| Formula | Symmetry | Case | Method | Work function [eV] | experiment |
|---|---|---|---|---|---|
| Sc2SbP | R-3m | (10-14) surface | DFT (r2SCAN) | 4.31 | - |
| Y2OsC2 | Pnma | (011) surface | r²SCAN+rVV10 | 2.70 | - |
| CFe₂NdSi | Cmcm | (112) surface plane | DFT (r2SCAN) | 3.70 | - |
| Al₃Mg₂Pd | R3̄m | (022̄1) surface plane | DFT (r2SCAN) | 4.03 | - |
| GeHfNb | I4/mmm | (112) surface plane | DFT (PBEsol) | 4.38 | - |
| TiNb2C | Cmmm | (041) surface | r²SCAN+rVV10 | 3.37 | - |
| InNb₁₂Sn₃ | Pmmm | (112) surface plane | DFT (r2SCAN) | 3.93 | - |
| CaCuPd | Imma | (121) surface plane | DFT (r2SCAN) | 3.26 | - |
| Ba2Ti2O5 | P4/mmm | (101) surface | DFT (r2SCAN) | 2.42 | - |
| Au₆Mg₃Zn | P2₁/m | (010) surface plane | DFT (r2SCAN) | 4.43 | - |
| AgPd3S4 | P42/m | (100) surface | DFT (r2SCAN) | 5.18 | - |
| Bi₂Sc₃Te | P3̄m1 | (101̄3) surface plane | DFT (r2SCAN) | 3.73 | - |
| Cu₄Se₃Tl | P4/mmm | (103) surface plane | DFT (PBEsol) | 4.58 | - |
| tetratin triphosphide | R3̄m | (101̄7) surface plane | r²SCAN+rVV10 | 4.18 | - |
| BaGe₂Li₃ | C2/m | (001) surface plane | DFT (r2SCAN) | 1.91 | - |
| α-thorium dicarbide | - | (111) surface plane | r²SCAN+rVV10 | 3.07 | ThC2 (C2/c): work function = 3.5 eV (Richardson constant about 550 A/cm2K2) |
| dicobalt germanide | Pnma | (001) surface plane | RPBE | 4.44 | - |
| Ca₂Rh₃Si₅ | Ibam | (121) surface plane | DFT (r2SCAN) | 3.01 | - |
| SrAg2In2 | Pnma | (113) surface | DFT (r2SCAN) | 3.64 | - |
| Ge₆ScV₆ | P6/mmm | (101̄1) surface plane | DFT (r2SCAN) | 4.46 | - |
| Hf₃MoZn₂ | Cmmm | (132) surface plane | DFT (r2SCAN) | 4.27 | - |
| CaFeHP | P4/nmm | (102) surface plane | DFT (r2SCAN) | 3.58 | - |
| HgNTi₂ | P6₃/mmc | (0001) surface plane | DFT (r2SCAN) | 4.06 | - |
| Ag₄In₃ | I4/mmm | (112) surface plane | DFT (r2SCAN) | 4.27 | - |
| Hf₄In₂N₃ | P3̄m1 | (0001) surface plane | DFT (r2SCAN) | 4.03 | - |
| LaMgSi2 | I41/amd | (112) surface | DFT (r2SCAN) | 3.62 | - |
| LiSi | I41/a | (100) surface | DFT (r2SCAN) | 3.61 | - |
| MoSc₂ | Cmcm | (001) surface plane | DFT (r2SCAN) | 2.83 | - |
| trinickel silicide | Pm3̄m | (221) surface plane, NM calculation | DFT (r2SCAN) | 4.72 | - |
| Nb₂SSe₂ | P2₁/m | (101̄) surface plane | r²SCAN+rVV10 | 4.79 | - |
| Nb₄Re | R3̄m | (101̄1) surface plane | DFT (r2SCAN) | 3.43 | - |
| Ag3HfTe4 | P-43m | (110) surface | DFT (r2SCAN) | 5.19 | - |